Computed values

Compound & Space group & Theory & Remark & Result \\
\hline
NaCdPSe4 & I-4 & mBJ & - & effective mass of electrons 2.48 mₑ \\
orthorhombic ZnLa$_2$ & No. 63 & optB86b-vdW & doubtful: it includes the strain energy of another functional's geometry & formation energy per atom -0.20 eV/atom \\
tetragonal Hf$_2$GaSb$_3$ & No. 115 & WC & - & average volume per atom 21.6 Å3/atom \\
trigonal B$_8$As$_7$P & No. 156 & DFT-HSE06 & doubtful: it includes the strain energy of another functional's geometry & formation energy referenced to the P63mc phases of BP and BAs 5.562 meV atom⁻¹ \\